DFT results

## orthorhombic Fe2Ca2P2CN (Imma, no. 74)
DFT-PBEsol results
computed band gap: 0.00 eV

## Lu3ScC3 (Cc)
DFT-r2SCAN results
transverse speed of sound in a polycrystal: 2.268 km/s
elastic Debye temperature: 305.1 K